First-principles data

r²SCAN+rVV10 gives the reaction O-B(OEt)2* + H2O → O-B(OH)(OEt)* + EtOH (co-reactant's ligand exchange; following O-H* + B(OEt)3 → O-B(OEt)2* + EtOH; the grafted B is bonded to one O of the surface) on α-cristobalite SiO2(101) with 4.9 single silanols per nm² (1.63 nm² cell) (remark: charges from the smooth valence density) an atoms-in-molecules (Bader) charge on the reacting boron in the activated complex of 2.41 e.